Computed values

Within HSE06, the H–Ga complex (H_{i}–Ga_{Si}) in 4H-SiC (in its lowest form at each charge) (remark: the pair may not be bound; its two charges lie on unlike sites or axes; not checked against measurements) is found to have a (0/-2) charge transition level above the VBM at -1.5% hydrostatic volume change of 2.580 eV, a (0/-2) charge transition level above the VBM at +1.5% hydrostatic volume change of 2.579 eV, a Fermi level above EV at which the stable charge state changes between 0 and -2, with -2% biaxial strain in the (001) plane of 2.489 eV, a defect level E(0/-2) − Ev in the most stable orientation, uniaxially stressed along [100] to -1% strain of 2.521 eV and a defect level E(0/-2) − Ev in the most stable orientation, uniaxially stressed along [100] to +1% strain of 2.561 eV. An O atom (bonded to 1 In, 1 Ga and 2 Zn; 2.56 Å from the defect) at an O vacancy holding one H (charge -1; as H on metal; the missing O was bonded to 2 In and 1 Ga; nearest metals Ga at 2.0 Å, In at 2.4 Å, In at 2.4 Å, Zn at 3.1 Å and Ga at 3.1 Å) in amorphous In-Ga-Zn-O (In:Ga:Zn = 2:1:3) was studied in r2SCAN (remark: such values missed their lab check; a learned potential made the glass; it may ionize in a larger cell; metals trap two of the electrons, and in HSE06 such forms are almost never as stable as charge +1; includes a lasting rearrangement of the glass), where its C_Q(¹⁷O) equals -3.73 MHz and its asymmetry parameter of the nuclear quadrupole interaction equals 0.83. Within rev-vdW-DF2, the band of the skeletal bend at CH bonded to two C and Ir (mixed with the symmetric Ir-C stretch of CH bonded to two C and Ir; the 4th highest in wavenumber of 4 such; 2 modes per cell) at the reacting site after the step RuCp2 → Ru(C5H5)* + C5H5* on Ir(111) (clean) (1.0 nm² cell) (remark: not checked against measurements; the product may have lower forms) is found to have an absolute IR intensity A per cell (E-field perpendicular to the surface) of 0.0 km/mol. the reaction Ta((CH3)3CN)(N(CH3)2)(NH)* + H* → Ta((CH3)3CN)(NH)* + HN(CH3)2* on N-terminated ε-TaN(10-11) was studied in r²SCAN+rVV10//rev-vdW-DF2 (remark: this method puts whole depositions too far uphill), where its reaction energy for separately adsorbed reactants and products equals 1.27 eV. A Nb dopant on a Ga site (NbGa) in ordered Ga0.75Al0.25P (P-43m) (an ordered alloy) was studied in r2SCAN, where its d_min(Nb–P), q = +2 equals 2.41 Å, its displacement of Nb from the lattice site in charge state +2 equals 0.02 Å, its d_min(Nb–P), q = +1 equals 2.44 Å, its displacement of Nb from the lattice site in charge state +1 equals 0.02 Å, its d_min(Nb–P), q = 0 equals 2.46 Å and its displacement of Nb from the lattice site in charge state 0 equals 0.01 Å. Within rev-vdW-DF2, the reaction Ti(N(CH3)2)2Cl2* → Ti(N(CH3)2)2Cl* + Cl* on Al-terminated Al3Ti(110) precovered with 8.6 Cl per nm² (1.4 nm² cell) (remark: this method missed its lab check on clean surfaces' barriers; the surface itself rearranges; the layer rearranges into a higher form than its reference, and a lower one may exist; may include a further rebuilding of the surface; the layer is metastable; only an estimate, as no saddle converged) is found to have an ETS − EIS, with the adsorbed reactant as initial state of 1.68 eV and a transition-state energy referenced to the vapour-phase reactant of 1.04 eV. gaseous W(O)Et4 (name: tetraethyloxotungsten) was studied in binary-encounter-Bethe (BEB) theory on G0W0 levels//ωB97X-D3(BJ) (remark: not checked against measurements), where its total electron-impact ionization cross section Q_ion(70 eV) equals 32.6 Å², its total electron-impact ionization cross section Q_ion(100 eV) equals 31.5 Å², its total electron-impact ionization cross section Q_ion(200 eV) equals 24.8 Å², its total electron-impact ionization cross section Q_ion(500 eV) equals 14.5 Å² and its total electron-impact ionization cross section Q_ion(1000 eV) equals 8.74 Å². Within DD-PBE0 on HSE06 geometries, the C–Ba complex (CO–BaHf) in monoclinic HfO2 (charge +1, spin 1/2, on the O site with 3 Hf at a mean 2.08 Å, about C1 symmetry, nucleus: Ba with 8 O at 2.37 to 3.33 Å, part of the defect, 3.08 Å from the atom with the most spin) (remark: this charge is never the stable one; the isotropic part lacks core polarization) is found to have an isotropic ¹³⁷Ba hyperfine coupling a of 11.9 MHz and an anisotropic ¹³⁷Ba hyperfine parameter b (A∥ = a + 2b) of 5.97 MHz. The adsorbed product of the step O-Mo(NtBu)2(NMe2)* + H2O → O-Mo(NtBu)(NHtBu)(NMe2)(OH)* (earlier: Mo(NtBu)2(NMe2)2 binds at O-H and loses NMe2 as HNMe2) on SiO2(101) (α-cristobalite, single SiOH: 4.9 nm⁻²) (coverage 0.61 per nm²) was studied in r²SCAN on r²SCAN+rVV10 geometries (remark: the product may have lower forms), where its adsorbate-induced vacuum level shift relative to the adsorbate-free surface equals -0.94 eV. Within CCSD(T)//ωB97X-D3(BJ), the gas-phase ligand exchange via proton transfer Ti(CH3)Cl3 + HN(CH3)2 → Ti(N(CH3)2)(CH3)Cl2 + HCl (remark: the same calculation in ωB97M-V missed its lab check on transition metals' reaction enthalpies) is found to have a reaction enthalpy ΔHr (298 K) of 38.0 kJ mol⁻¹. Within r²SCAN+rVV10, one sulfur atom on suspended defect-free monolayer 1H-WSe2 (where it lands) is found to have a guest–midplane distance of 3.65 Å, a q_Bader(S) of -0.40 e, a magnetic moment on S within the projector augmented-wave sphere of 0.00 Bohr magnetons, a smallest separation between the guest sulfur and any selenium atom of the host sheet of 2.08 Å, a maximum atomic displacement in the sheet of 0.11 Å and a magnetic moment from the integrated net spin density of 0.00 Bohr magnetons. Ru(tmm)(CO)3 adsorbed on Al-terminated RuAl(100) precovered with 5.0 C2H5 per nm² (1.61 nm² cell, tmm: trimethylenemethane) was studied in rev-vdW-DF2, where its net Bader charge of the adsorbate equals -0.02 e, its adsorption-induced work function shift Δφ equals -0.39 eV and its top harmonic vibrational frequency of the adsorbed species equals 3139 cm⁻¹. a periodic (101) heterostructure of rutile-structured TiO2 and ZrO2 (1 and 3 cation planes in turn, stress-free, space group Pc) was studied in PBEsol (remark: not checked against measurements), where its ω_min of the optical phonons at Γ (48-atom cell, nonanalytic term excluded) equals 85 cm⁻¹ and its highest Γ-point optical phonon frequency (48-atom cell, without LO-TO splitting) equals 779 cm⁻¹. The Sn–Li complex (SnGa–LiGa) in GaN (charge 0, spin 1/2, about C1 symmetry, nucleus: Ga with 4 N at 1.94 to 1.95 Å, 3.51 Å from the atom with the most spin) was studied in HSE06 (remark: the isotropic part lacks core polarization), where its gallium-69 contact hyperfine constant equals -10.3 MHz and its axial hyperfine coupling constant b of ⁶⁹Ga (with A∥ = a + 2b) equals 0.47 MHz. Within LAK on r²SCAN geometries, a Zn atom (bonded to 3 O; to 4 O without the defect; 2.49 Å from the defect) at interstitial H (charge -1; as a hydroxyl; nearest metals Zn at 2.5 Å, Ga at 2.5 Å, Ga at 2.6 Å, Zn at 2.9 Å and Ga at 3.1 Å) in amorphous In-Ga-Zn-O (In:Ga:Zn = 1:2:1) (remark: such values missed their lab check; a learned potential made the glass; it may ionize in a larger cell; metals trap two of the electrons, and in HSE06 such forms are almost never as stable as charge +1; includes a lasting rearrangement of the glass) is found to have a C_Q(⁶⁷Zn) of 24.2 MHz. The Mn–Au complex (Mn_{i}–Au_{Si}) in Si (charge -1, spin 5/2, about C3v symmetry, nucleus: Mn with 9 Si at 2.50 to 2.76 Å and 1 Au at 2.52 Å, part of the defect and with the most spin) was studied in HSE06 (remark: transition-metal guests' couplings missed their lab check; sensitive to the k-mesh; rough, as it's sensitive to the k-mesh; the orbital term is left out, and may be large), where its principal value of A(⁵⁵Mn) with the smallest absolute value equals -42.6 MHz, its ⁵⁵Mn principal hyperfine coupling constant of intermediate magnitude equals -42.6 MHz, its ⁵⁵Mn principal hyperfine coupling constant (largest in magnitude) equals -45.1 MHz and its ⁵⁵Mn A_iso (core-polarisation contribution) equals -203 MHz. Within LDA on r²SCAN+rVV10 geometries, the short-circuited Ru/wz-AlN/Ru heterostructure with all layers (0001)-oriented (8 cation planes thick, hcp Ru strained to fit the film, abrupt single-domain model, with 2/3 N added for each outermost cation at its top interface, polarized toward the top interface) (remark: the same calculation in HSE06 missed its lab check) is found to have an electron injection barrier at the electrode from which the polarization points away of 2.69 eV, an electron injection barrier at the electrode to which the polarization points of 2.63 eV, a hole injection barrier at the electrode from which the polarization points away of 1.64 eV and a hole SBH at the interface on the head side of the polarization vector of 1.69 eV. The Ga–N complex (Ga_{i}–N_{O}) in β-Ga2O3 (charge +1, spin 1/2, on the O site with 3 Ga at a mean 1.87 Å, about Cs symmetry, nucleus: Ga with 3 O at 1.85 to 1.95 Å, 1 N at 1.96 Å and 1 Ga at 2.52 Å, part of the defect and with the most spin) was studied in r²SCAN on HSE06 geometries (remark: this charge is never the stable one), where its CQ(⁶⁹Ga) equals -28.4 MHz and its Voronoi spin population of the atom equals 0.236 electrons. The vacancy–C complex (VB–CN) in h-BN (at the measured lattice, charge -1, spin 1/2, about C1 symmetry, nucleus: N with 3 B at 1.44 to 1.47 Å, 2.79 Å from the atom with the most spin) was studied in r²SCAN on HSE06 geometries (remark: a lower, rearranged state exists; in a test radical the isotropic part was over 25% off the all-electron value), where its ¹⁴N isotropic hyperfine coupling constant equals 1.62 MHz and its ¹⁴N anisotropic hyperfine constant b (A∥ = a + 2b) equals 1.67 MHz. HCOOH adsorbate on a fluorinated m-ZrO2(-111) slab, 18.0 F atoms/nm² (coverage 0.75 per nm², intact) was studied in ωB97M-V//r²SCAN+rVV10 (remark: not checked against measurements; the surface is metastable, as it has a lower form; a bond of the surface opens), where its E_ads (negative for stable adsorption) equals -1.24 eV. The reaction N-H* + SiMe2(OMe)2 → N-SiMe2(OMe)* + MeOH (first ligand exchange) on β-Si3N4(0001) slab with 6.0 NH2 and 6.0 NH surface sites per nm² (1.50 nm² cell) was studied in transition-state theory on r²SCAN+rVV10 (remark: this method missed its lab check on barriers; a higher saddle may lie on the way), where its common logarithm of the rate coefficient in s⁻¹ for reaction from the adsorbed state at T = 100 °C equals -3.8, its common logarithm of the rate coefficient in s⁻¹ for reaction from the adsorbed state at T = 200 °C equals -0.7, its common logarithm of the rate coefficient in s⁻¹ for reaction from the adsorbed state at T = 300 °C equals 1.3 and its common logarithm of the rate coefficient in s⁻¹ for reaction from the adsorbed state at T = 400 °C equals 2.7. the [1-10]-axis Σ11 (332) symmetric tilt CSL boundary with tin solute atoms in body-centred cubic molybdenum (substituting for Mo, 4.3 solute atoms per nm²) was studied in r2SCAN, where its smallest distance between an tin atom and any molybdenum atom equals 2.74 Å, its Bader charge of the Sn solute equals -0.14 e and its Δδn (normal expansion, relative to clean GB) equals 0.12 Å. Within optB88-vdW//rev-vdW-DF2, Mo–ring bond cleavage on Si-terminated Mo5Si3(110) (Mo(cyclo[CCHCHCHCH])* → Mo* + cyclo[CCHCHCHCH]*) (remark: this method puts whole depositions too far uphill) is found to have a reaction energy for separately adsorbed reactants and products of 1.60 eV. Within r²SCAN+rVV10, the band of the twist of CH2 bonded to C and S (mixed with the rock of CH3 bonded to C; one mode per cell) at the reacting site after the step EtSH → SEt* + H* (EtSH dissociates at a bond to H) on bare W(110) (1.1 nm² cell) (remark: the product may have lower forms) is found to have a contribution of the assigned motion to the band of 51 %. Within HSE06 ΔSCF on r²SCAN+rVV10 geometries, a C atom (in a molecule with no bond to the surface; bonded to H and 2 C; one of 3 alike) of intact adsorbed Ir(acac)3 on hydroxyl-terminated α-Al2O3(0001) at a bridging OH coverage of 15.3 nm⁻² (coverage 0.73 per nm²) (remark: not checked against measurements) is found to have a core-level C 1s binding-energy shift (relative to C bonded to H and 2 C in gaseous Ir(acac)3) of -0.49 eV. Within r2SCAN, a free-standing [001] nanowire (d = 1.28 nm) of TiSi2 (Fddd) (with a the shortest axis and c the longest, 78 atoms per repeat, as Ti26Si52) (remark: partly reconstructed from the ideal cut; magnetic here, unlike the bulk, perhaps spuriously; functionals differ widely on its moments) is found to have a Fermi-level DOS per atom of 0.245 states/(eV atom). The reaction Ge-Se + H2S → Ge-SH + H-Se of one molecule with one Ge-Se bond in glassy GeSe2 (at one 2.4 Å bond picked for a low transition state, with the attacked Ge bonded to 4 Se, and the leaving Se to 2 Ge at an angle of 81° to the bond) was studied in rev-vdW-DF2 on r²SCAN+rVV10 geometries (remark: the same calculation in r2SCAN+rVV10 missed its lab check on reaction energies; a learned potential made the glass), where its reaction energy relative to the gas-phase molecule and the pristine glass (negative = exothermic) equals 0.08 eV. Within PBEsol on HSE06 geometries, an O vacancy with added F (charge +1; 1.0 Å into the amorphous SiO2 from the interface at the Ga face (0001) of GaN; nearest its centre are F at 0.0 Å, Si at 1.7 Å and Ga at 2.1 Å) in a stack of SiO2 on the polar faces of GaN (remark: atoms' shifts narrowly missed their lab check; one small model of the interface) is found to have a defect-induced initial-state Ga 2p core-level shift for one atom 3.1 Å from the defect center of 0.85 eV, a defect-induced initial-state O 1s core-level shift for one atom 3.2 Å from the defect center of 0.41 eV, a defect-induced initial-state Ga 2p core-level shift for one atom 3.2 Å from the defect center of 0.46 eV, a defect-induced initial-state Ga 2p core-level shift for one atom 3.5 Å from the defect center of 0.69 eV, an initial-state N 1s core-electron binding energy shift (ΔCEBE) induced by the defect on one atom lying 3.6 Å from its centre, the lower in value of 2 classes at that radius of 0.49 eV and an initial-state N 1s core-electron binding energy shift (ΔCEBE) induced by the defect on one atom lying 3.6 Å from its centre, the higher in value of 2 classes at that radius of 0.59 eV. Within r²SCAN on HSE06 geometries, a vanadium dopant on an In site in c-In2O3 (charge +1, spin 1/2, on the In site with 6 O at a mean 2.19 Å, about C2 symmetry, nucleus: In with 6 O at 2.11 to 2.38 Å, 3.39 Å from the atom with the most spin, mean of 2 alike) (remark: the isotropic part lacks core polarization) is found to have an A_iso(¹¹⁵In) of 30.1 MHz and an anisotropic ¹¹⁵In hyperfine interaction constant b (A∥ = a + 2b) of 0.49 MHz. Within r2SCAN, Cl substituting for Al at the Σ5 (310)[001] symmetric tilt grain boundary in θ-CuAl2 (2.2 solute atoms per nm²) (remark: may include another fault beside the boundary) is found to have a smallest distance between an chlorine atom and any aluminum atom of 2.47 Å, a Bader charge of the Cl solute of -1.08 e and a Δδn (normal expansion, relative to clean GB) of 0.03 Å. An ordered alloy with Ga substituting for 1 of 16 Ge atoms in Ge (Fd-3m) (neutral Ge15Ga cell of symmetry R3m, in tension along [111], other stresses relaxed) was studied in RPBE (remark: not checked against measurements; earlier instabilities weren't tested), where its ideal tensile strength σ_ideal at the first Cauchy stress maximum equals 11.2 GPa, its engineering tensile strain at peak stress equals 17.5 % and its relative change in ideal tensile strength (ITS) compared with the undoped material equals 2.4 %. the reaction EtCpH* → (EtCp)* + H* on Ni/Si-terminated NiSi(111) precovered with 1.9 (EtCp) per nm² (1.54 nm² cell, EtCpH: 1-ethylcyclopentadiene) was studied in harmonic transition-state theory on optB88-vdW//rev-vdW-DF2 (remark: the same calculation in rev-vdW-DF2 missed its lab check on clean surfaces' barriers; any barrier to entering the layer is left out), where its common logarithm of the reaction probability per surface collision from the gas phase at 300 °C, layer blocking not included equals 0.0.